DFT results

formula & space group & theory & remark & result & experiment \\
\hline
Tl$_{2}$LaRbBr$_{6}$ & R3 & PBEsol & - & volume 40.4 Å³ per atom & - \\
Pt$_{6}$Mg$_{2}$B & Fm$\bar{3}$m & PET-MAD-S 1.6 (machine-learned potential) & without LO-TO splitting & highest zone-center phonon frequency 649 cm⁻¹ & - \\
Ba2AgAs & R-3m & PET-MAD-S 1.6 (machine-learned potential) & - & bulk modulus 25 GPa & - \\
alpha-ThSi2-type LaSi2 & I41/amd & PBEsol & - & resistivity at 300 K 20.5 μΩ cm & resistivity 236 μΩ cm (tetragonal) \\